We ran r2SCAN meta-GGA on a metal with a share of the trapped electrons at interstitial H (charge -1; with two electrons trapped on metals) in amorphous InGaZnO4 of low density (5.24 g/cm³) (remark: such values missed their lab check; a learned potential made the glass; most sites include a lasting rearrangement of the glass; most sites are probably less stable than at charge +1) and found that its average magnitude of C_Q(⁷¹Ga) over 10 such Ga sites is 22.0 MHz, its absolute ⁷¹Ga C_Q (lowest of 10 sites where that metal is Ga) is 12.1 MHz, its magnitude of the strongest ⁷¹Ga NMR quadrupolar coupling C_Q among 10 such Ga sites is 35.0 MHz and its 1σ dispersion of the absolute quadrupole coupling constant C_Q of gallium-71 over 10 sites occupied by gallium is 8.5 MHz.